DFT results

Task: estimate the GGA-PBEsol result for the V2TiC2(11-20) surface [R-3m] (film 7.3 angstroms in thickness).
Answer: surface energy γ 3.56 J/m2

Task: estimate the LDA result for the AgKF6(11-20) surface [R-3m] (film 11.5 angstroms in thickness).
Answer: surface energy γ 0.25 J/m2

Task: estimate the HSE06 result for the (010) surface of CsSnSb [C2/m] (8.9 Å film) (remark: doubtful: it includes the strain energy of another functional's geometry).
Answer: surface energy γ 0.26 J/m2

Q: What does r²SCAN+rVV10 give for the CuCa3N2O(110) surface [P4/mmm] (film 7.4 angstroms in thickness)?
A: The surface energy γ is 0.89 J/m2.

Task: estimate the HSE06 result for the AuPtMg2Ba(100) surface [I4mm] (film 8.7 angstroms in thickness) (remark: doubtful: it includes the strain energy of another functional's geometry).
Answer: surface energy γ 0.79 J/m2

Task: estimate the r²SCAN result for the PdCs2S2(010) surface [Immm] (film 14.7 angstroms in thickness).
Answer: surface energy γ 0.48 J/m2

Task: estimate the LDA result for the ordered Cd0.75Zn0.25S0.25Te0.75(11-20) surface [R3m] (film 8.8 angstroms in thickness) (remark: doubtful: it includes the strain energy of another functional's geometry).
Answer: surface energy γ 0.37 J/m2

Task: estimate the GGA-PBEsol result for the CuAg2Mg(110) surface [Fm-3m] (film 4.4 angstroms in thickness).
Answer: surface energy γ 1.07 J/m2

Q: What does r²SCAN+rVV10 give for the Al4Ni2Ru3Nb(010) surface [Amm2] (film 8.4 angstroms in thickness)?
A: The surface energy γ is 2.49 J/m2.

Q: What does MACE-MPA-0 (machine-learned potential) give for the matlockite-type CeOCl(100) surface (film 6.0 angstroms in thickness)?
A: The surface energy γ is 0.75 J/m2.

Task: estimate the LDA result for the (110) surface of NbMnFeAl [F-43m] (4.2 Å film) (remark: doubtful: it includes the strain energy of another functional's geometry).
Answer: surface energy γ 2.66 J/m2

Task: estimate the r²SCAN result for the AlNaSe2(010) surface [C2/c] (film 8.8 angstroms in thickness).
Answer: surface energy γ 0.15 J/m2

Q: What does r²SCAN give for the Ga4GeSb2Te(100) surface [I-42m] (film 12.1 angstroms in thickness)?
A: The surface energy γ is 0.81 J/m2.

Task: estimate the HISS result for the Al4CuRh5(110) surface [P4/mmm] (film 6.3 angstroms in thickness) (remark: doubtful: it includes the strain energy of another functional's geometry).
Answer: surface energy γ 2.31 J/m2

Q: What does GGA-PBEsol give for the ZnCaGe(11-20) surface [P63/mmc] (film 6.4 angstroms in thickness)?
A: The surface energy γ is 1.20 J/m2.

Q: What does PBEsol+D3(BJ) give for the (110) surface of Hg2STe [I-42d] (4.4 Å film) (remark: doubtful: it includes the strain energy of another functional's geometry)?
A: The surface energy γ is 0.41 J/m2.